crystal, symmetry, functional, absorption of a small sphere in water (400 to 700 nm) [μm²/μm³], absorption of a small sphere in water (700 to 1350 nm) [μm²/μm³]
Gd2Sc2Ge2O, #139, r2SCAN, 15, 6.3
Ba2YS3, #12, r2SCAN+rVV10, 2.2, 34
Y6Cu2Ag, #71, r2SCAN, 24, 5.4
LaCu2Si2, I4/mmm, r2SCAN, 15, 6.9